When a gain peak (mostly the O-H stretch of weakly hydrogen-bonded OH bonded to Ga and In) in the infrared difference spectrum (after less before, reacting groups only, field normal to the surface, 20 cm-1 line width) of the step O-H* + Si(OEt)4 → O-Si(OEt)3* + EtOH on a-InGaZnO4 terminated by OH at an areal density of 6.9 nm⁻² (A_cell = 1.2 nm²) is calculated with r2SCAN+rVV10 (remark: such values missed their lab check in r2SCAN+rVV10; one small patch, and a learned potential made the glass; the product may have lower forms), the vibrational frequency in the harmonic approximation is 3732 1/cm.
When a near-interface Ga vacancy, SiO2 on the polar faces of Al0.25Ga0.75N (3.9 Å into the Al0.25Ga0.75N from interface 2, the N face, (000-1), of Al0.25Ga0.75N against SiO2, at a site bonded to 4 N, Fermi level at the VBM of Al0.25Ga0.75N, against α-Ga) is calculated with HSE (remark: one site in one model; a broken-symmetry spin state; a hybrid's energy for a metal is a doubtful reference; not checked against measurements), the E_form(q = +1) is 6.89 eV.
We ran r2SCAN ΔSCF on r2SCAN+rVV10 geometries on a Cl atom (bonded to Ti of the surface; Cl-surface Ti 2.26 Å; one of 2 alike) of reacted GeCl4 (split into Ge (on Si) and 4 × Cl (on Ti)) on bare, unpassivated (001) surface of the C54 polymorph of TiSi2 (areal coverage of 0.64 per square nanometer) (remark: its lab check passed, but had no case like this; the thin slab distorts; the surface is metastable, as it has a lower form; other products may be lower) and found that its Cl 2p3/2 BE (vs. EF, one-point calibration to experiment) is 197.92 eV.
When layered hexagonal Al0.67Sc0.33N co-doped with 2.08 cat% Mg and 2.08 cat% Si, held flat (cell and ions relaxed to zero stress, single Al30Sc16SiMgN48 SQS cell) is calculated with GGA-PBEsol (remark: not checked against measurements), the cell parameter a is 3.439 Å and the c is 4.262 Å.
We ran GGA-PBEsol on the band of the Hf-O stretch of OH bonded to Hf (the lower in wavenumber of 2 such; one mode per cell) at the reacting site after the step O-HfCl2(OH)* + H2O → O-HfCl(OH)2* + HCl (earlier: HfCl4 binds at O-H and loses Cl as HCl, then H2O replaces the grafted group's Cl with OH, releasing HCl) on hydroxylated α-cristobalite SiO2(101) (single silanols, 4.9 OH/nm²) (A_cell = 1.6 nm²) (remark: not checked against measurements; the product may have lower forms; rough, from few k-points) and found that its total in-plane IR intensity per cell (both components added) is 230 km/mol.
We ran r²SCAN on an In atom (bonded to 5 O at 2.07 to 2.20 Å) in amorphous In-Ga-Zn oxide (In:Ga:Zn = 3:1:1) (defect-free, quenched sample 6) (remark: such values missed their lab check, which had only other elements; a learned potential made the glass) and found that its ¹¹⁵In nuclear quadrupole coupling constant (C_Q) is 220 MHz and its η (EFG) is 0.11.
We ran r2SCAN+rVV10 on the etch step PF3(g) → F (on 1 Ga) + PF2 (on 1 As) (PF3 breaking its P-F bond) on bare (110) surface of GaAs (1.35 nm² slab model) (remark: charges from the smooth valence density) and found that its total Bader charge of the gas-derived atoms at the transition state is -0.57 e and its Σq_Bader (gas-derived atoms, products adsorbed) is -0.66 e.
When an In atom (neighbours O at 2.08, 2.10, 2.15, 2.15 and 2.18 Å; nearest metal Ga at 3.05 Å; 4.96 Å from the defect) at an O vacancy holding one H (charge 0; as H on metal; the missing O was bonded to 1 In, 1 Ga and 2 Zn; nearest metals Zn at 1.9 Å, Ga at 1.9 Å, Zn at 2.4 Å, In at 2.4 Å and Ga at 2.6 Å) in In-Ga-Zn oxide (amorphous, 3:2:1 metal atomic ratio) is calculated with HSE06 on r2SCAN geometries (remark: not checked against measurements; a learned potential made the glass; this method's Ga and In couplings were 30 to 70% too small in two measured radicals; the isotropic part lacks core polarization; this form is never the stable one in HSE06), the isotropic ¹¹⁵In HFCC is 21.1 MHz, the weakest principal hyperfine coupling to the indium-115 nucleus is 19.3 MHz, the intermediate-magnitude principal value of the ¹¹⁵In hyperfine tensor is 19.8 MHz and the principal ¹¹⁵In hyperfine coupling constant of greatest magnitude is 24.3 MHz.